Formula, Symmetry, System, Theory, Remark, Defect formation energy [eV]
LaRhNiGa2, P4/nmm, "neutral Rh-on-Ni antisite, 30-atom cell, from the pure elements", HSE06, doubtful: it includes the strain energy of another functional's geometry, -0.91
Ta2NbRu4Co5, Pm, "neutral Ta-site vacancy (V_{Ta}) (next to 6 Co and 6 Ru), 24-atom supercell, elemental reference states", rVV10, doubtful: it includes the strain energy of another functional's geometry, 3.41
Nb3VRu4, P4/mmm, "neutral vanadium-site vacancy (v_{V}), 32-atom supercell, elemental reference states", TM, doubtful: it includes the strain energy of another functional's geometry, 2.57
ordered GaSe0.5S0.5, R-3m, "neutral S-site vacancy (V_{S}), 32-atom supercell, elemental reference states", r2SCAN+D3(BJ), -, 3.71
ScZrTaO6, P42nm, "neutral Zr-on-Ta antisite, 36-atom cell, from the pure elements", vdW-DF-cx, doubtful: it includes the strain energy of another functional's geometry, 1.00
K2IrF6, P-3m1, "neutral H in an interstitial position (H_{i}), 27-atom supercell, elemental reference states", SevenNet-0 (machine-learned potential), -, -0.62
La2Pt4AlSi3, C222, "neutral Pt-site vacancy (V_{Pt}) (site 3 of 3), 30-atom supercell, elemental reference states", GAM, doubtful: it includes the strain energy of another functional's geometry, 3.42
Ag12Zn3Sn, P4/mmm, "neutral antisite Zn on the Ag sublattice (Zn_{Ag}) (site 5 of 5), 32-atom supercell, elemental reference states", r2SCAN, -, 0.03
Ca3Ru4Ga4, I-43m, "neutral antisite Ca on the Ru sublattice (Ca_{Ru}), 33-atom supercell, elemental reference states", MS-PBEl, doubtful: it includes the strain energy of another functional's geometry, 1.86
Mg2Ni3In3, P63/mcm, "neutral native Mg interstitial (Mg_{i}), 32-atom supercell, elemental reference states", MACE-MPA-0 (machine-learned potential), -, -0.03
WV3Se8, -, "neutral Se-site vacancy (v_{Se}) (site 3 of 4) in a sheet, 36-atom supercell, elemental reference states", r2SCAN, doubtful: it includes the strain energy of another functional's geometry, 2.19
Pt3Ni, P-6m2, "neutral Pt vacancy (next to 3 Ni and 9 Pt), 36-atom cell, Pt-rich", PBEsol, -, 1.32
ordered W0.75Mo0.25S2, P-6m2, "neutral antisite S on the Mo sublattice (S_{Mo}), 48-atom supercell, elemental reference states", r2SCAN+D3(BJ), -, 6.36
CaZnIn, P31m, "neutral antisite In on the Zn sublattice (In_{Zn}), 27-atom supercell, elemental reference states", PBEsol, -, -0.43
CaAu6Zn6, C2/m, "neutral Au-site vacancy (V_{Au}) (site 1 of 3), 26-atom supercell, elemental reference states", PBEsol, -, 1.08
Hf3ZrS2Se6, -, "neutral Hf-site vacancy (V_{Hf}) (site 3 of 3) in a sheet, 36-atom supercell, elemental reference states", MACE-MPA-0+D3(BJ) (machine-learned potential), -, 6.30